Calculated properties

crystal	space group	system	method	remark	isotropic ¹³⁹La hyperfine coupling a [MHz]	axial ¹³⁹La hyperfine coupling b (A∥ = a + 2b) [MHz]
hexagonal La2O3	P-3m1	Ge on La's site next to interstitial O, charge 0, spin 1/2, about C1 symmetry, nucleus: La with 7 O at 2.36 to 2.72 Å, 2.49 Å from the atom with the most spin	PBEsol on HSE06 geometries	this charge is never the stable one; the isotropic part lacks core polarization	58.5	30.2